[r²SCAN+rVV10] Li4AuI5 (R3m): formation energy = -1.1 eV per atom
[DFT (r2SCAN)] MgCoIrSn (F-43m): formation energy = -0.2 eV per atom
[DFT (r2SCAN)] ScIrAu2 (P4/mmm): formation energy = -0.6 eV per atom
[DFT (r2SCAN)] Zr3V2Ge3 (P63/mcm): formation energy = -0.7 eV per atom
[DFT (r2SCAN)] Ba6SrMg5 (Immm): formation energy = 0.0 eV per atom
[DFT (r2SCAN)] ScZrPt4Si2 (Amm2): formation energy = -1.2 eV per atom
[DFT (r2SCAN)] Mn2VAl (Fm-3m): formation energy = -0.4 eV per atom
[DFT (r2SCAN)] Hf6ZnIn2 (P-62m): formation energy = -0.2 eV per atom
[DFT (r2SCAN)] La2In3 (P4/mbm): formation energy = -0.7 eV per atom
[DFT (r2SCAN)] Ag5SbSe4 (Cmc21): formation energy = -0.2 eV per atom
[DFT (r2SCAN)] CrCuAl2 (P4/mmm): formation energy = -0.2 eV per atom
[r²SCAN+rVV10] Cs3CaMg2Br9 (P-3m1): formation energy = -2.0 eV per atom
[DFT (r2SCAN)] La2MgPd3Sn4 (P-4m2): formation energy = -0.8 eV per atom
[r²SCAN+rVV10] Cs5AgBi2 (R-3m): formation energy = -0.5 eV per atom
[DFT (r2SCAN)] ScAlB4 (Cmmm): formation energy = -0.5 eV per atom
[r²SCAN+U] Cd2NiPaO6 (C2/m): formation energy = -2.1 eV per atom
[DFT (r2SCAN)] lead fluorosilicate (R-3m): formation energy = -3.2 eV per atom
[r²SCAN+rVV10] K3GeSe3 (C2/m): formation energy = -1.2 eV per atom
[DFT (r2SCAN)] Mg5PdAg6 (Immm): formation energy = -0.2 eV per atom
[r²SCAN+rVV10] C7H6N4 (P21/c): formation energy = 0.1 eV per atom
[DFT (r2SCAN)] Ti4Pt2Ga5 (P2/m): formation energy = -0.7 eV per atom
[r²SCAN+rVV10] ordered K1.5Li0.5PaS3 (C2/m): formation energy = -1.8 eV per atom
[DFT (r2SCAN)] V2Fe3Al (P4/mmm): formation energy = -0.1 eV per atom
[DFT (r2SCAN)] SrZnAl (C2/m): formation energy = -0.3 eV per atom